| formula | symmetry | system | method | remark | work function [eV] |
|---|---|---|---|---|---|
| Zn5AuNi6(0 0 1) slab | P2/m | film thickness 12.5 Å | BEEF-vdW | doubtful: the cells may differ in a second way, such as a distortion that only some of them made, so their differences needn't come from the stated change | 4.8 |